lanthanum nickel germanide (La$_3$Ni$_2$Ge$_2$) (space group Immm) by DFT (PBEsol) → theoretical density 7.08 g/cm³, ΔE vs. competing phases 38 meV/atom, total DOS at the Fermi energy 0.93 per eV per atom
TaZr$_3$C$_2$N$_2$ (space group R$\bar{3}$m) by DFT (r2SCAN) → r2SCAN logarithmically averaged phonon energy ħω_log 30.1 meV, r2SCAN London penetration depth λ$_L$ in the clean limit 38 nm, r2SCAN superconducting coherence length in the clean limit 82 nm, superconducting gap variation over the Fermi surface (r2SCAN) 41 %, r2SCAN product λ⟨ω²⟩ of EPC constant and mean square phonon frequency 1208 meV²